{"compound": "In₃BSb₄", "space_group": "P4/mmm", "method": "DFT-HSE06", "remark": "doubtful", "density of states within about 0.2 eV of the Fermi energy [states/eV per atom]": 0.411}
{"compound": "AlNbF₃", "space_group": "Pm-3m", "method": "DFT-HSE06", "density of states within about 0.2 eV of the Fermi energy [states/eV per atom]": 1.051}